## BH3 adsorbed on Ru(0001), with a full layer of H in fcc hollows, coverage 0.99 per nm², intact
r2SCAN+rVV10 results
remark: a bond of the surface opens
shortest bond from adsorbate B to surface Ru: 2.29 Å
shortest bond from adsorbate H to surface Ru: 1.71 Å
shortest bond from adsorbate B to surface H: 1.32 Å
maximum change in B–H bond length upon adsorption: 0.132 Å